DFT results

The etch step (*Si)2(*SiBr)SiBr + Br2(g) → (*Si)2SiBr2 + *SiBr2 (Br2 breaking the Si-Si dimer bond) on dimer-reconstructed Si(100)-(2×1) surface with each dimer atom capped by one Br (surface unit cell of 1.18 nm²) was studied in r2SCAN+rVV10 (remark: a ligand bridges two atoms, which the equation doesn't show), where its length of the new Si-Br bond in the product (shorter of two) equals 2.31 Å and its length of the new Si-Br bond in the product (longer of two) equals 2.32 Å.

RuO4 on H-precovered Ru(0001) (7.9 H/nm²) (1.02 nm² surface supercell) was studied in optB88-vdW//rev-vdW-DF2 (remark: the same calculation in rev-vdW-DF2 missed its lab check on clean surfaces; an adsorbed state may be short-lived; it may split as it lands; a ligand has nearly left the adsorbed molecule), where its shift in adsorption energy vs. the clean surface (positive if weaker) equals 0.41 eV.

the polar Pca2₁ phase of Hf0.5Zr0.5O2 with 6.25 cat.% Ge ((001) layer under equibiaxial strain of -3%, one Hf15Zr15Ge2O64 special quasi-random cell, domain-wall-free switching through Pbcm with oxygen displaced across the cation layers) was studied in r2SCAN+rVV10 (remark: this method missed its lab check; real films switch at far lower fields), where its forward-switching intrinsic E_c, from the steepest gradient of the energy–polarization path equals 16.2 MV/cm and its intrinsic switching field from the maximum slope of the energy path, backward equals 12.7 MV/cm.

Within r2SCAN meta-GGA, a Zn atom (neighbours O at 1.92, 1.97, 2.05 and 2.08 Å; nearest metal Zn at 2.87 Å; 4.37 Å from the defect) at an O vacancy (charge +1; the missing O was bonded to 4 Zn; nearest metals Zn at 2.0 Å, Zn at 2.0 Å, Zn at 2.1 Å, Zn at 2.2 Å and Zn at 2.8 Å) in Ga-Zn-O in the amorphous phase (Ga:Zn at. ratio 1:5) (remark: not checked against measurements; a learned potential made the glass; it may ionize in a larger cell; the isotropic part lacks core polarization; this form is never the stable one in HSE06) is found to have a zinc-67 isotropic hyperfine constant of 26.3 MHz, a ⁶⁷Zn HFC tensor principal value of least magnitude of 25.9 MHz, a principal value of A(⁶⁷Zn) with the second-largest magnitude of 26.0 MHz and a largest-magnitude principal value of the ⁶⁷Zn hyperfine tensor of 27.0 MHz.

Br atom transfer from adsorbed SiBrI2 to the Si-terminated (112) surface of tetragonal MoSi2, leaving SiI2* was studied in harmonic transition-state theory on r2SCAN+rVV10//rev-vdW-DF2 (remark: the same calculation in rev-vdW-DF2 missed its lab check on barriers; the surface itself rearranges), where its log10 of the forward rate constant in s⁻¹ at 200 °C equals 6.7, its log10 of the forward rate constant in s⁻¹ at 300 °C equals 7.7 and its log10 of the forward rate constant in s⁻¹ at 400 °C equals 8.4.

Within transition-state theory on optB88-vdW//r2SCAN+rVV10, tetrakis(dimethylamido)molybdenum adsorbed on a full inhibitor layer of acetic acid (bound by AcOH + NH2* → C2H3O2* + NH3; 4.3 per nm²) on a-Si3N4 with an areal density of 4.3 per nm² for NH2 and 4.3 per nm² for NH (1.16 nm² surface unit cell) (remark: not checked against measurements; one patch of a glass that a learned potential made; the slab has a lower form; with estimated vibrations) is found to have an E_a(molecular desorption, 250 °C) in the Arrhenius rate law of 0.83 eV, a log10 of the molecular desorption rate constant in s⁻¹ at 150 °C of 8.8, a log10 of the molecular desorption rate constant in s⁻¹ at 250 °C of 10.7 and a log10 of the molecular desorption rate constant in s⁻¹ at 350 °C of 11.9.

AlMe3 adsorbed on fluorinated monoclinic HfO2(-111), with 18.3 F per nm² (molecularly adsorbed at 0.76 per nm²) was studied in r2SCAN+rVV10 (remark: not checked against measurements; partly dissociated, with a bond stretched by over 18%; counts from the monomer, though the vapour can be largely dimers; the surface is metastable, as it has a lower form; at best metastable, as a reacted form is lower in r2SCAN+rVV10; a bond of the surface opens), where its adsorption energy, negative when adsorption is favourable equals -0.94 eV.

An O atom (neighbours Ga at 1.87 Å (which has 4 O), In at 2.16 Å (5 O), Zn at 2.26 Å (5 O), In at 2.34 Å (5 O); 2.39 Å from the defect) at an O vacancy (charge +2; the missing O was bonded to 3 In and 1 Zn; nearest metals Zn at 1.7 Å, In at 2.2 Å, In at 2.3 Å, Ga at 3.1 Å and Ga at 3.3 Å) in am-InGaZnO4 (broadening = 1 eV, energy calibrated to expt. ZnO peak) was studied in r2SCAN with a full core hole (remark: not checked against measurements; a learned potential made the glass; includes a lasting rearrangement of the glass), where its σ_peak (O K-edge absorption, 1st of 2 peaks) equals 1.13 Mb and its O K-edge XAS peak cross-section (peak 2 of 2) equals 0.99 Mb.

Within RPBE//rev-vdW-DF2, CH3F on the (110) surface of tungsten (remark: the same calculation in rev-vdW-DF2 missed its lab check) is found to have a surface binding energy of the adsorbate, E_b (negative if bound) of 0.09 eV and a ΔE_f (vs. CH4(g), HF(g), H2(g)) of 1.30 eV.

Within ωB97M-V//ωB97X-D3(BJ), the gas-phase electron-impact dissociative ionization e + Mo(CO)(PF3) → Mo(PF3)⁺ + CO + 2e (remark: not checked against measurements; a ground state's spin is unsure) is found to have a 0 K thermochemical limit for the reaction of 7.73 eV.

V_O with 2 added H near the a-Al2O3/a-InGaZnO4 interface (2.5 Å into the a-InGaZnO4 from interface 2) was studied in HSE06 hybrid DFT (remark: one site in one model; the passivant doesn't stay bonded at the defect), where its total spin moment in charge state +4 equals 0.00 Bohr magnetons.

Within rev-vdW-DF2, CHNH2 on the (111) surface of platinum is found to have a q_ads (Bader) of 0.09 e, a Δφ on adsorption at 1.29 nm² per adsorbate of -0.85 eV and a maximum harmonic vibrational wavenumber of the adsorbate of 3385 cm⁻¹.